{"compound": "HfZrS4", "space_group": "P-3m1", "system": "P substituting for S (next to 3 Hf), under +1.5% of biaxial strain in the (0001) plane, 1 in 16", "method": "GGA-PBE", "remark": "doubtful", "total spin moment m_s of the cell [μ_B]": 0.307, "highest spin moment of any atom [μ_B]": 0.151}
{"compound": "BeZn2S3", "space_group": "P3m1", "system": "In substituting for Zn (site 2 of 2), 25% In", "method": "DFT-LDA", "computed largest gap near E_F [eV]": 0.624, "computed energy separation between the highest filled and lowest empty states [eV]": 0.000}
{"compound": "In2Al5AsSb4P2", "space_group": "Cm", "method": "GGA-PBEsol", "average electron effective mass [m0]": 0.10}
{"compound": "TaNbO5 (010)", "space_group": "P21/m", "system": "film thickness 3.8 Å", "method": "PET-OMAD-S (machine-learned potential)", "surface energy σ [J/m2]": 0.61}
{"compound": "ordered Sc0.8In0.2N", "space_group": "I4/m", "system": "Al incorporated on the Sc sublattice, substituted fraction x = 1/12", "method": "PET-OMat-S (machine-learned potential)", "substitution energy E_sub [eV]": 2.19}
{"compound": "ZnSiO3 ilmenite", "method": "GGA-PBE", "second-order elastic constant C44 [GPa]": 20.10, "Poisson's ratio (Voigt–Reuss–Hill average)": 0.352}
{"compound": "ordered Sn0.2Si0.3Ge0.5", "space_group": "Cm", "system": "neutral Ge vacancy defect (site 4 of 5), periodic cell with 30 atoms", "method": "optB86b-vdW", "remark": "doubtful", "total spin moment m_s of the cell [μ_B]": 0.462, "highest spin moment of any atom [μ_B]": 0.056}
{"compound": "BiSbTe3", "space_group": "P2/m", "system": "two-dimensional structure, 2-layer-thick film", "method": "DFT-LDA", "EA [eV]": 4.42}
{"compound": "SnSi2Ge3", "space_group": "P3m1", "method": "r²SCAN", "remark": "doubtful: it includes the strain energy of another functional's geometry", "E_f [eV/atom]": 0.08}
{"compound": "ordered ZnS0.75Se0.25 (010)", "space_group": "Cm", "system": "film thickness 7.8 Å", "method": "MACE-MPA-0 (machine-learned potential)", "surface energy σ [J/m2]": 0.39}
{"compound": "NiRu3Si8", "space_group": "Pm-3m", "method": "GGA-PBE", "remark": "doubtful", "electronic DOS in a window of about ±0.4 eV centered on the Fermi energy [states/eV per atom]": 0.492}
{"compound": "LaTiTaO6 (11-20)", "space_group": "P312", "system": "film thickness 5.3 Å", "method": "MACE-MPA-0 (machine-learned potential)", "surface energy σ [J/m2]": 0.79}